Simulation summary

| formula | symmetry | system | theory | remark | result |
|---|---|---|---|---|---|
| zircon-type HfSiO4 | - | Al-vacancy pair (Al_Si–V_O), in the q = +1 charge state | r²SCAN | such values missed their lab check, which had only other elements; the frozen core may make Hf's shifts 10 to 20% too large | initial-state ΔBE(Hf 4f) vs. defect-free crystal (single atom at r = 2.8 Å from defect center) 0.34 eV; initial-state ΔBE(Hf 4f) vs. defect-free crystal (single atom at r = 3.3 Å from defect center) 0.07 eV; initial-state ΔBE(Hf 4f) vs. defect-free crystal (single atom at r = 3.5 Å from defect center) 0.59 eV |
| monoclinic HfO2 | P2_1/c, #14 | Si-Cu pair (Si_Hf–Cu_i), in the q = +3 charge state | r²SCAN | such values missed their lab check, which had only other elements | initial-state ΔBE(Hf 4f) vs. defect-free crystal (single atom at r = 3.2 Å from defect center) 0.67 eV; initial-state ΔBE(Hf 4f) vs. defect-free crystal (single atom at r = 3.3 Å from defect center) 0.60 eV; initial-state ΔBE(Hf 4f) vs. defect-free crystal (single atom at r = 3.4 Å from defect center) 1.02 eV; initial-state ΔBE(Hf 4f) vs. defect-free crystal (single atom at r = 3.9 Å from defect center) 0.74 eV; initial-state ΔBE(Hf 4f) vs. defect-free crystal (single atom at r = 4.1 Å from defect center) 0.56 eV |
| ordered Hf0.5Zr0.5O2 | Pc, #7 | Al-Ti pair (Al_Hf–Ti_Hf), polar o-phase, (001) planes stacked Hf/Zr/Hf/Zr, q = -1 | r²SCAN | such values missed their lab check, which had only other elements | initial-state ΔBE(Hf 4f) vs. defect-free crystal (single atom at r = 4.3 Å from defect center) -0.35 eV; initial-state ΔBE(Zr 3d) vs. defect-free crystal (single atom at r = 4.5 Å from defect center) -0.20 eV; initial-state ΔBE(Zr 3d) vs. defect-free crystal (single atom at r = 5.3 Å from defect center) -0.34 eV |